Calculated properties

Task: estimate the DFT-HSE06 result for the neutral point defect V(Ge) in Ge2PdZr2 (#127) (30-site supercell).
Answer: density of states within about 0.4 eV of the Fermi level 0.398 states/eV per atom

Q: What does BEEF-vdW give for Mn2PdPt9 (#123)?
A: The density of states within about 0.4 eV of the Fermi level is 1.037 states/eV per atom, the spin polarisation near the Fermi level is 13.55 % and the largest spin moment on one atom is 3.837 μB.